{"formula": "Li2AuGe", "sg": "F-43m", "xc": "PBEsol + Boltzmann transport with electron-phonon scattering", "remark": "the same calculation in r2SCAN missed its lab check", "phonon-limited resistivity at 295 K [μΩ cm]": 11.9, "electron mean free path at 295 K, as ρλ over the phonon-limited resistivity [nm]": 9.16}
{"formula": "Mo(110), with half a layer of O in threefold hollows (2×1)", "case": "N atom (in C6H18HfN3; bonded to 2 C and Hf; one of 2 alike) of reacted Hf(NMe2)4 (split into C6H18HfN3 (on Mo and O) and C2H6N (on Mo)), coverage 0.89 per nm²", "xc": "r²SCAN on r²SCAN+rVV10 geometries", "remark": "other products may be lower", "Bader charge of N (ground state) [e]": -1.30, "range of the initial-state N 1s shifts over the like atoms (highest less lowest) [eV]": 0.10}
{"formula": "monoclinic HfO2", "sg": "P21/c", "case": "Cr on Hf's site, net spin 1 μB at charge +1 and 2 μB at charge 0", "xc": "DFT-r2SCAN", "remark": "from an extrapolated curve; such barriers missed their lab check, and real ones can be far lower", "classical capture barrier from the configuration-coordinate curves (electron capture at charge +1) [eV]": 2.43}
{"formula": "gaseous [Sc(vinyl)3]2", "xc": "PBE0-D3(BJ)", "shortest Sc-C distance (centre to ligand) [Å]": 2.146, "longest Sc-C distance (centre to ligand) [Å]": 2.443, "intrinsic atomic orbital charge on the central Sc [e]": 1.16, "Bader charge on the central Sc [e]": 1.86, "distance between the two central atoms [Å]": 2.633}
{"formula": "one Cr atom on suspended single-layer 1T-SnS2 with a closest-spaced pair of V_S, one per face", "case": "at the saddle point for penetration through the sheet", "xc": "r²SCAN+rVV10", "deformation energy of the sheet [eV]": 2.74}
{"formula": "Hf_Si defect 0.6 Å beneath the Ni-terminated (100) surface of δ-Ni2Si", "case": "axes chosen so that b < a < c", "xc": "r²SCAN+rVV10 on rescaled rev-vdW-DF2 geometries", "remark": "the same calculation in rev-vdW-DF2 missed its lab check on pure metals; reference state: metastable, as a structure with a displaced host atom lies lower", "segregation energy (from the like site 3.5 Å deep, negative if this site is favored) [eV]": -0.03}
{"formula": "dissociative electron capture by gaseous BH3(CO) to give BH2(CO) + H⁻", "xc": "PBE0-D3(BJ)//ωB97X-D3(BJ)", "remark": "not checked against measurements", "thermochemical threshold energy at 0 K [eV]": 2.58}
{"formula": "CH3NCH2* → CH3NCH* + H* on the Al-terminated RuAl(100) surface", "xc": "harmonic transition-state theory on r²SCAN+rVV10//rev-vdW-DF2", "remark": "the same calculation in rev-vdW-DF2 missed its lab check on barriers", "log10 of the forward rate constant in s⁻¹ (200 °C)": 8.8, "log10 of the forward rate constant in s⁻¹ (300 °C)": 9.6, "log10 of the forward rate constant in s⁻¹ (400 °C)": 10.2, "log10 of the backward rate constant in s⁻¹ (300 °C, per site at unit coverages)": 10.0, "log10 of the reaction probability per collision from the gas (300 °C)": 0.0}
{"formula": "two-atom system of uncharged I and Xe in free space", "case": "lowest state found, E(AB) − E(A) − E(B)", "xc": "scalar-relativistic Hartree-Fock", "remark": "not checked against measurements", "interaction energy (2.4 Å apart) [eV]": 4.136, "interaction energy (2.6 Å apart) [eV]": 2.306, "interaction energy (2.8 Å apart) [eV]": 1.301, "interaction energy (3 Å apart) [eV]": 0.742, "interaction energy (3.25 Å apart) [eV]": 0.369, "interaction energy (3.5 Å apart) [eV]": 0.182}
{"formula": "O interstitial near the amorphous HfO2/amorphous InGaZnO4 interface", "case": "distance to interface 1 = 1.4 Å, in a-InGaZnO4, CN(O) = 1 at q = +2, CN(Ga) = 1 and CN(Zn) = 3 at q = -2, EF - E_VBM(a-InGaZnO4) = 0, μ referenced to O2 molecules", "xc": "HISS", "remark": "one site in one model; the defect moves or rebonds away from this site; not checked against measurements", "formation energy (charge 0) [eV]": 0.35}
{"formula": "gas-phase dissociation InMe2(SiH3)⁻ → InMe2⁻ + SiH3", "xc": "ωB97M-V//ωB97X-D3(BJ)", "remark": "not checked against measurements", "dissociation energy at 0 K [eV]": 2.12}
{"formula": "oxygen interstitial defect in a-In-Ga-O, In/Ga = 1/1", "case": "O_a–O_b peroxo species when q = 0, r(O_a–Ga) = 2.00 Å, r(O_a–In) = 2.16 Å, r(O_b–In) = 2.22, 2.34, 2.53 Å", "xc": "HISS", "remark": "a learned potential made the glass; not checked against measurements, and a related check on crystals missed; a single hole may be bound too weakly; one site in one model", "transition level below conduction band (0/-1) [eV]": 1.13, "transition level below conduction band (-1/-2) [eV]": 1.84, "transition level above valence band (0/-1) [eV]": 2.59, "transition level above valence band (-1/-2) [eV]": 1.88}
{"formula": "NiAl", "sg": "Pm-3m", "case": "P interstitial defect (P_i), most favorable position, P surrounded by 4 Ni and 4 Al atoms", "xc": "DFT-r2SCAN", "Bader charge of P [e]": -1.55, "Bader volume of P [Å³]": 16.5}
{"formula": "fluorinated (10-10)-oriented wurtzite ZnO, fluorine areal density 11.9×10¹⁴ cm⁻²", "case": "reaction Zn* + 2 F* + 2 PMe3(g) → Zn vacancy + ZnF2(PMe3)2(g) at a top Zn atom (originally bonded to 4 F and 1 O), 1.34 nm^2 surface supercell", "xc": "HSE06-D3(BJ)//r²SCAN+rVV10", "remark": "not checked against measurements; the surface is metastable, as it has a lower form", "overall reaction energy per atom removed [eV]": 0.64}
{"formula": "TiN", "sg": "Fm-3m", "case": "O on N's site at the coherent twin boundary through the cations on (111)", "xc": "DFT-r2SCAN", "remark": "not checked against measurements; the reference site may not be converged", "segregation energy (on the site nearest the fault plane, negative if bound) [eV]": -0.062, "change in the fault energy per 1% of sites (estimated for a dilute random solution) [mJ/m²]": -1.6}
{"formula": "Al5W", "sg": "P6322", "case": "Al vacancy (V_Al)", "xc": "RPBE", "remark": "the same calculation in r2SCAN missed its lab check on diffusion in compounds", "effective formation energy (stoichiometric crystal at 300 °C) [eV]": 1.29}